DFT results

formula & symmetry & case & theory & calculated surface band gap [eV] \\
\hline
BaTeSe3 & Pnma & (011) surface, ending in half a plane of Te over Se & r²SCAN+rVV10 & 1.46 \\